DFT results

Within r²SCAN, CdMo deposited on amorphous ZrO2 (remark: a learned potential made the glass; this method failed a lab check: effective work function on HfO₂) is found to have a metal gate effective work function of 3.843 eV. Within r²SCAN+rVV10 with HSE06 band edges, I4/mmm XeF2(101) on R3m BaTiO3(11-20) is found to have a band offset VBM(XeF2) − VBM(BaTiO3) of -0.36 eV and a band offset CBM(XeF2) − CBM(BaTiO3) of -0.14 eV.